Computed values

| Crystal | Space group | System | Functional | Theoretical Eg [eV] |
|---|---|---|---|---|
| MgRh2Zn2 | - | film, in (100) orientation,, with a thickness of about 14 Å, orientation given in the ordered crystal's own axes | HSE | 0.00 |
| ordered WSe0.5Te1.5 | No. 26 | freestanding sheet, 1-layer | rVV10 | 1.11 |